Calculated properties

We ran MACE-MPA-0 (machine-learned potential) on a (1 0 0)-oriented surface of Cr5W4 (I4/mmm) (slab thickness = 8.9 Å) and found that its surface energy is 3.19 J/m2. We ran r²SCAN+D3(BJ)-ATM on a (1 1 0)-oriented surface of AgZn4 (I4/m) (slab thickness = 8.7 Å) and found that its surface energy is 1.26 J/m2. When a (0 0 1)-oriented surface of IrPdSr4 (C2/c) (slab thickness = 9.6 Å) is calculated with DFT-PBEsol, the surface energy is 0.53 J/m2. We ran SevenNet-l3i5 (machine-learned potential) on the (001) surface of Hf2V2C3 (C2/m) (10.0 Å film) and found that its surface energy is 2.26 J/m2. When a (11-20)-oriented surface of Sc2Zn2Zr3 (R3m) (slab thickness = 9.5 Å) is calculated with DFT-r2SCAN, the surface energy is 1.54 J/m2. We ran DFT-HSE06 on a (1 1 0)-oriented surface of calcium pyrovanadate (C2/m) (slab thickness = 5.6 Å) and found that its surface energy is 0.56 J/m2. When a (0 0 1)-oriented surface of MgO5Si2 (Cmcm) (slab thickness = 19.2 Å) is calculated with rVV10 (remark: doubtful: it includes the strain energy of another functional's geometry), the surface energy is 0.87 J/m2. When a (10-10)-oriented surface of Ag3As2Ca3Sb (P-62m) (slab thickness = 18.7 Å) is calculated with vdW-DF2 (remark: doubtful: it includes the strain energy of another functional's geometry), the surface energy is 0.80 J/m2. We ran r²SCAN+SOC on a (0 1 0)-oriented surface of As5BGa2In2 (Cm) (slab thickness = 5.9 Å) (remark: doubtful: it includes the strain energy of another functional's geometry) and found that its surface energy is 0.60 J/m2. When a (1 0 0)-oriented surface of Ag3Cu4 (I4/mmm) (slab thickness = 7.1 Å) is calculated with DFT-r2SCAN, the surface energy is 1.37 J/m2. We ran DFT-PBEsol on a (11-20)-oriented surface of Sb4Te3 (R-3m) (slab thickness = 8.6 Å) and found that its surface energy is 0.45 J/m2. When a (1 0 0)-oriented surface of Mg3Ru (I4/mmm) (slab thickness = 4.1 Å) is calculated with DFT-r2SCAN, the surface energy is 0.90 J/m2. We ran DFT (LDA) on a (0 1 0)-oriented surface of GeMg2O6Si (P2_1/c) (slab thickness = 10.1 Å) (remark: doubtful: it includes the strain energy of another functional's geometry) and found that its surface energy is 1.75 J/m2. We ran r²SCAN+SOC on a (11-20)-oriented surface of Au2CaSrZn2 (P-3m1) (slab thickness = 9.0 Å) (remark: doubtful: it includes the strain energy of another functional's geometry) and found that its surface energy is 0.85 J/m2. We ran HSE12s on a (10-10)-oriented surface of GaZr2 (P6_3/mmc) (slab thickness = 12.5 Å) (remark: doubtful: it includes the strain energy of another functional's geometry) and found that its surface energy is 2.12 J/m2. We ran DFT-r2SCAN on the (10-10) surface of Y3AuAl3Ge2 (P-62m) (6.0 Å film) and found that its surface energy is 1.07 J/m2. We ran r²SCAN+SOC on a (0 0 1)-oriented surface of Ge2Rh4Y (P4_2/mnm) (slab thickness = 9.6 Å) (remark: doubtful: it includes the strain energy of another functional's geometry) and found that its surface energy is 2.04 J/m2. When a (1 1 0)-oriented surface of CdO3Zn2 (I4/mmm) (slab thickness = 6.7 Å) is calculated with DFT-r2SCAN, the surface energy is 0.62 J/m2. When the (110) surface of YAl (Pm-3m) (7.6 Å film) is calculated with DFT (LDA) (remark: doubtful: it includes the strain energy of another functional's geometry), the surface energy is 1.37 J/m2. We ran r²SCAN+SOC on a (11-20)-oriented surface of AsBaSb (P3m1) (slab thickness = 12.0 Å) (remark: doubtful: it includes the strain energy of another functional's geometry) and found that its surface energy is 0.26 J/m2. When a (11-20)-oriented surface of Cd2Mg2S3Te (P3m1) (slab thickness = 10.5 Å) is calculated with DFT-PBEsol, the surface energy is 0.35 J/m2. We ran DFT-PBEsol on a (1 0 0)-oriented surface of Br2Cl4Rb2Ti (I4/mmm) (slab thickness = 3.6 Å) and found that its surface energy is 0.11 J/m2. When a (1 0 0)-oriented surface of CdS3Te2Zn4 (Imm2) (slab thickness = 8.1 Å) is calculated with DFT-r2SCAN, the surface energy is 0.32 J/m2. When a (11-20)-oriented surface of CGe6Si (R3m) (slab thickness = 7.6 Å) is calculated with rev-vdW-DF2 (remark: doubtful: it includes the strain energy of another functional's geometry), the surface energy is 0.83 J/m2.